A-La2O3, O monovacancy adjacent to an O monovacancy, charge -2, spin 1, on the O site with 6 La at a mean 2.73 Å and the O site with 4 La at a mean 2.39 Å, about Cs symmetry, nucleus: La with 5 O at 2.35 to 2.88 Å, 3.81 Å from the atom with the most spin, mean of 2 alike
functional: HSE06
remark: hardly checked against measurements for such a metal; the orbital term is left out, and may be large; the isotropic part lacks core polarization
¹³⁹La isotropic hyperfine coupling constant: -4.54 MHz
b(¹³⁹La) (A∥ = a_iso + 2b): 8.31 MHz